| crystal | system | method | remark | result |
|---|---|---|---|---|
| a-In-Ga-Zn-O (In:Ga:Zn = 1:3:2) containing an O_i defect | local structure when q = 0: peroxide unit, one O bound to Ga/Zn at 1.87/2.03 Å, the other to Zn/In at 2.13/2.20 Å | DD-PBE0 | a learned potential made the glass; not checked against measurements, and a related check on crystals missed; one site in one model; includes a lasting rearrangement of the glass | transition level below conduction band (0/-2) 1.54 eV; transition level above valence band (0/-2) 2.41 eV |
| single F-for-O substitution in an amorphous oxide with cation composition In:Ga:Zn = 3:1:1 | at an O site with original In–O bond lengths of 2.06, 2.06 and 2.17 Å | HSE06 | a learned potential made the glass; not checked against measurements; one site in one model | transition level below conduction band (+1/-1) -0.40 eV |